DFT results

[r2SCAN meta-GGA] V_O–N complex near the a-Al2O3/a-InGaZnO4 interface, z = 0.6 Å into amorphous Al2O3, with z = 0 at interface 1 (remark: one site in one model; the glass itself may hold the carrier; a lower electronic state wasn't relaxed; includes a wider rearrangement of the stack; the same calculation in HSE06 missed its lab check): Et − Ev (+3/+2), a-InGaZnO4 = 0.51 eV
[TASK] Al-for-Ga substitution with extra F near the interface of a-SiO2 capping a-InGaZnO4 (model 2), z = 6.4 Å into amorphous InGaZnO4, with z = 0 at interface 1 (remark: one site in one model; the glass itself may hold the carrier; the passivant doesn't stay bonded at the defect; includes a wider rearrangement of the stack; its depth differs with its charge; the same calculation in HSE06 missed its lab check): Et − Ev (+2/-1), a-InGaZnO4 = 0.29 eV, Et − Ev (+1/-1), a-InGaZnO4 = 0.25 eV